Simulation summary

AgCoO2 [R-3m], (11-20) surface, 8.5 Å film by PET-OMAD-S (machine-learned potential) → surface energy 1.54 J m⁻²
CoCu2 [I4/mmm], (110) facet, 5.2 Å thick layer by DFT (r2SCAN) (remark: doubtful: it includes the strain energy of another functional's geometry) → surface energy 1.90 J m⁻²